First-principles data

According to MACE-MPA-0 (machine-learned potential), HfGeSi2O8 (space group P21) has a bulk modulus of 24 GPa.
At the PBE level, Hf2S(10-10) surface (space group P63/mmc) (8.8 Å film) shows a mean distance to the nearest neighbour of 2.575 Å, a distance between the film's outermost nuclei of 7.560 Å and a shortest distance between two atoms of 2.524 Å.
At the PBE0@PBE level, an ultrathin sheet of ZrSn3S8 (space group C2/m) (1 layer) shows a computed smallest direct gap of 2.965 eV.
According to PET-MAD-S 1.6+D3(BJ) (machine-learned potential), ZrPtS2Se2 (space group Pm) has a volume of 22.2 Å³/atom.
According to PBE, tin-site indium (next to 2 S and 4 Se) in a sheet of Sn2GeSSe5 (7.14% In) (remark: doubtful) has a net spin moment of the cell of 0.114 μB and a largest spin moment on one atom of 0.009 μB.
At the LDA level, aluminum-site indium in Pt2CuAl (space group P4/mmm) (1 in 8) shows a lattice constant a of 3.926 Å, a lattice constant c of 3.496 Å, a mean distance from the doped site to its 12 nearest neighbours of 2.727 Å and a change in volume per atom of 1.452 %.
At the PBEsol level, Ta2VC3 (space group Immm) shows a density of states within about 0.4 eV of the Fermi level of 0.458 states/eV per atom.
At the r2SCAN level, AlW2(001) surface (space group Fmmm) (13.1 Å film) (remark: doubtful: it includes the strain energy of another functional's geometry) shows a surface energy of 3.96 J/m2.